H transfer to the surface, SiH$_{3}$OC(CF$_{3}$)(CHC(CF$_{3}$)(O))* → SiH$_{2}$OC(CF$_{3}$)(CHC(CF$_{3}$)(O))* + H*, on Ir(211) / r2SCAN+rVV10//rev-vdW-DF2 (remark: the same calculation in rev-vdW-DF2 missed its lab check; it probably has a faster way to split; the saddle is mainly another motion than the bond's breaking) / activation barrier relative to the adsorbed reactant 0.04 eV / energy of the activated complex relative to the reactant in the gas phase -3.24 eV
ScAl$_{3}$ (Pm-3m, No. 221), Cr substituting for Al at the (111) superlattice intrinsic stacking fault (SISF), 1/3[-1-12] translation across the fault plane / r2SCAN meta-GGA (remark: not checked against measurements) / ΔE$_{seg}$ (site adjacent to the fault plane, nearest position, negative = segregation favored) -0.173 eV / Δγ per 1% of sites (dilute random solution estimate) -9.9 mJ/m²
Co/Si-terminated CoSi(100) with adsorbed C$_{2}$H$_{6}$ / rev-vdW-DF2 (remark: this method missed its lab check on binding energies) / adsorption free energy in the harmonic approximation at 200 °C and 10 Pa 0.65 eV / adsorption free energy in the harmonic approximation at 300 °C and 10 Pa 0.86 eV / adsorption free energy in the harmonic approximation at 400 °C and 10 Pa 1.06 eV
coherent epitaxial Nb layer on clean ZrN(100), θ = 1 ML / r2SCAN+rVV10 / work function Φ 4.00 eV / minimum interatomic distance between the first monolayer and substrate N 2.10 Å / q$_{Bader}$ per atom (first layer) 0.12 e / surface-layer spin moment per atom, magnitude, from Hirshfeld analysis 0.53 Bohr magnetons / d-band center (ε$_{d}$) of the topmost layer relative to E$_{F}$ 0.57 eV
amorphous mixed oxide of indium, gallium and zinc in the atomic proportions 1:3:2, In atom (bonded to 6 O at 2.09 to 2.26 Å), sample 4, generated by quenching, no defect introduced / LAK on r2SCAN geometries (remark: such values missed their lab check, which had only other elements; a learned potential made the glass) / ¹¹⁵In quadrupole coupling C_Q (eQV_zz/h) -139 MHz
amorphous In-Ga-Zn oxide (In:Ga:Zn = 2:2:1), 28 In atoms, defect-free, quenched sample 4 / r2SCAN with semicore states (remark: such values missed their lab check, which had only other elements; a learned potential made the glass) / all-site mean magnitude of C_Q (e²qQ/h) for ¹¹⁵In 248 MHz / average absolute ¹¹⁵In NQCC (C_Q) across the 14 sites bonded to 5 O atoms 240 MHz / average absolute ¹¹⁵In NQCC (C_Q) across the 12 sites bonded to 6 O atoms 245 MHz
dissociative electron attachment to gas-phase CF$_{3}$CH$_{2}$OCF$_{2}$CHF$_{2}$ yielding H⁻ and CHF$_{2}$CF$_{2}$OCHCF$_{3}$, parent molecule: 1,1,2,2-tetrafluoroethyl 2,2,2-trifluoroethyl ether / B2GP-PLYP-D3(BJ)//ωB97X-D3(BJ) (remark: not checked against measurements) / thermodynamic threshold energy at 0 K 3.67 eV
fluorine transfer from adsorbed SiF$_{3}$N(CH$_{3}$)$_{2}$ to the Si-terminated (10-11) surface of hexagonal MoSi$_{2}$ to form adsorbed SiF$_{2}$N(CH$_{3}$)$_{2}$ / harmonic transition-state theory on optB88-vdW//rev-vdW-DF2 (remark: the same calculation in rev-vdW-DF2 missed its lab check on barriers) / log10(k$_{f}$/s⁻¹) at 200 °C -0.7 / log10(k$_{f}$/s⁻¹) at 300 °C 1.3 / log10(k$_{f}$/s⁻¹) at 400 °C 2.6 / 300 °C reverse rate constant per site at unit coverages, log10(k/s⁻¹) -1.4 / log10 of the reactive sticking coefficient at 300 °C -10.5
coherent rutile TiO$_{2}$/ZrO$_{2}$ multilayer with periodic (110) stacking, 1 and 1 cation planes in turn, stress-free, space group Pc, the ideal rutile cell's axes a ≤ b, single domain at 0 K and fixed strain / DFT-LDA (remark: the same calculation in r2SCAN+rVV10 missed its lab check; the cell is polar, so this may be a frozen ferroelectric's response; undoped rutile TiO2 comes out much too soft) / static relative permittivity ε$_{r}$ (lowest principal value) 32.2 / median eigenvalue of the static permittivity tensor ε$_{s}$ 52.8 / largest principal zero-frequency dielectric constant 153
adsorbed HCHO on the clean (001) surface of C54-TiSi$_{2}$, associative (non-dissociative) adsorption at 0.64 nm⁻² / optB88-vdW (remark: not checked against measurements; the thin slab distorts; the surface is metastable, as it has a lower form) / E$_{ads}$ (negative for stable adsorption) -2.37 eV
elementary step Ru(C$_{2}$H$_{5}$)Cl(CO)$_{3}$* + * → RuCl(CO)$_{3}$* + C$_{2}$H$_{5}$* on Ru(0001) / RPBE//rev-vdW-DF2 (remark: this method puts whole depositions too far uphill; a ligand is bound by another atom than usual) / Δ$_{r}$E for separately adsorbed species -0.49 eV
oxygen vacancy near the a-HfO$_{2}$/a-InGaZn$_{4}$O$_{7}$ interface, z = 1.8 Å into amorphous InGaZn$_{4}$O$_{7}$, with z = 0 at interface 1 / TASK (remark: one site in one model; one charge is only metastable; the glass itself may hold the carrier; a lower structure may be missing; the same calculation in HSE06 missed its lab check) / (+2/0) charge transition level above the VBM of amorphous InGaZn$_{4}$O$_{7}$ 2.34 eV
the gas-phase dissociation SnEtCl⁺ → SnCl + C2H5⁺ / ωB97M-V//ωB97X-D3(BJ) (remark: not checked against measurements) / D(0 K) 2.03 eV
gas-phase reaction SnMe4 + H2O → SnMe3(OH) + CH4 / transition-state theory on r2SCAN-D4//PBE0-D3(BJ) (remark: not checked against measurements; the barrier from the reactants' complex may be much higher) / common logarithm of the pseudo-unimolecular rate constant in s⁻¹ at 200 °C with the co-reactant at 100 Pa -9.9 / common logarithm of the pseudo-unimolecular rate constant in s⁻¹ at 300 °C with the co-reactant at 100 Pa -7.5 / common logarithm of the pseudo-unimolecular rate constant in s⁻¹ at 400 °C with the co-reactant at 100 Pa -5.8
aqueous cleavage of the Si-O bond of SiH-O at a corner of the cage Si4O6, whose other corners bear H (a cluster model of hydrogen silsesquioxane) by acid hydrolysis with H3O⁺, with 3 extra explicit water molecules and 1 M etchant, via an associative route / ωB97M-V/C-PCM//B3LYP-D4 (remark: this method missed its lab check; probably too high, as the hydronium must stay beside the bond) / free energy of the pre-reaction complex with respect to the isolated reactants at 25 °C 38.2 kJ/mol / relative Gibbs energy of TS1 (Si-O formation, 25 °C, separated reactants taken as zero) 72.6 kJ/mol / free energy ΔG of the reaction intermediate referenced to infinitely separated reactants (adduct, 25 °C) 64.1 kJ/mol / Gibbs free energy of TS2 (Si–O bond cleavage with 2 H transfers) relative to the separated reactants at 25 °C 62.8 kJ/mol / ΔG$_{PC}$ relative to isolated reactants (T = 25 °C) -18.6 kJ/mol
Cl-covered Si(001)-2×1, reaction AsH3(g) + Cl* → AsH2* + HCl(g) (exchange with a surface group; the two bonds swap partners) at a surface Si atom, 2.36 nm² cell / transition-state theory on RPBE//r2SCAN+rVV10 (remark: not checked against measurements) / log10 reaction rate (s⁻¹ per free site, from the gas, 1 Torr, 400 °C) -12.3 / log10 reaction rate (s⁻¹ per free site, from the gas, 1 Torr, 600 °C) -8.8 / log10 reaction rate (s⁻¹ per free site, from the gas, 1 Torr, 800 °C) -6.6 / log10 reaction rate (s⁻¹ per free site, from the gas, 1 Torr, 1000 °C) -5.0
amorphous mixed oxide of indium, gallium and zinc in the atomic proportions 3:1:2, O atom (neighbours Zn at 1.96 Å (which has 4 O), Zn at 1.97 Å (4 O), In at 2.21 Å (6 O), Zn at 2.27 Å (5 O); 2.59 Å from the defect) at interstitial H (charge -1; as H on metal; nearest metals Ga at 1.6 Å, Zn at 2.1 Å, In at 3.1 Å, Zn at 3.2 Å and In at 3.3 Å) / LAK ΔSCF on r2SCAN geometries (remark: not checked against measurements; a learned potential made the glass; usually not the lowest form at this charge; includes a lasting rearrangement of the glass; without the cell's charged background, about 0.2 eV higher per unit of positive charge) / ΔBE(O 1s) relative to the O mean in the defect-free film -0.66 eV
RuAl(110) (clean surface), Cl atom (bonded to B) of intact adsorbed BCl3, 1.00 nm⁻² coverage / RPBE ΔSCF on r2SCAN+rVV10 geometries (remark: its lab check passed, but had no case like this; at best metastable, as a reacted form is lower; a charge-transfer final state, so the main line may lie higher) / binding energy of the Cl 2p3/2 photoemission line (zero at the Fermi level, calibrated using one measured line) 200.65 eV
displacement of 3 H$_{2}$O from [Ni(H$_{2}$O)$_{6}$]²⁺(aq) by C$_{5}$H$_{7}$NO$_{4}$²⁻(aq) to form [Ni(C$_{5}$H$_{7}$NO$_{4}$)(H$_{2}$O)$_{3}$](aq), ligand, in any protonation state: L-glutamate / PBE0-D3(BJ)/SMD//B3LYP-D4 with 12 explicit outer waters (remark: the same calculation in ωB97M-V/SMD missed its lab check; the method's mean absolute error on like measurements is 2.2 log units) / log10 of the association constant at 25 °C 11.7
the reaction AlH3(N(CH3)3)* → AlH2(N(CH3)3)* + H* on Al-terminated Al3Ti(110) / optB88-vdW//rev-vdW-DF2 (remark: this method puts whole depositions too far uphill) / Δ$_{r}$E for separately adsorbed species -0.12 eV
TlNa (Cmcm, No. 63), DFT structure at the r2SCAN level, a axis longest and c shortest / r2SCAN meta-GGA / Sharvin conductance per unit area through the (111) plane 0.470 ×10¹⁵ S/m²
clean Co(0001) surface, surface Co atom (bonded to 2 H and 9 Co; 0.1 Å above the adsorbate-free surface's top heavy atom) beside reacted CoCp2 (split into C10H8Co (on Co) and 2 × H (on Co)), 1.19 nm⁻² coverage / RPBE ΔSCF on r2SCAN+rVV10 geometries (remark: its lab check passed, but had no case like this; other products may be lower; about the mean of a spin-split line) / Co 2p3/2 chemical shift referenced to the substrate's own Co 2p3/2 line -0.12 eV
Sn-doped Mo(100) (one substitutional dopant, site 1.4 Å below the surface) / rev-vdW-DF2 / Sn z-coordinate relative to the top atoms of the clean slab (positive towards vacuum) -0.92 Å / off-site displacement of Sn 0.52 Å / minimum Sn–Mo interatomic distance 2.93 Å / q$_{Bader}$(Sn) -0.25 e / largest atomic displacement in the host lattice 0.74 Å
W (Im-3m, No. 229), freestanding 3.01-nm-thick (100)-oriented thin film, 19 monolayers, 300 K, transport along [001] / PBEsol on rescaled r2SCAN geometries (remark: not checked against measurements) / ballistic conductance per unit width at E − E$_{F}$ = -0.2 eV 25.9 G₀/nm / ballistic conductance per unit width at E − E$_{F}$ = -0.1 eV 27.4 G₀/nm / ballistic conductance per unit width at E − E$_{F}$ = +0.1 eV 29.0 G₀/nm / ballistic conductance per unit width at E − E$_{F}$ = +0.2 eV 28.9 G₀/nm